Calculated properties

r2SCAN predicts that Cu2UF6 (space group P321) has a magnetic moment per atom of 0.22 μB per atom.